Within PBEsol at r²SCAN's lattice, a defect pair of P replacing C and a vacancy on the C sublattice in 4H-SiC in No. 186 (4H polytype, -1 charge state, C1 symmetry) (remark: the structure may be metastable in r2SCAN) is found to have a mean distance from P to 3 Si neighbours (for the defect's P) of 2.164 Å.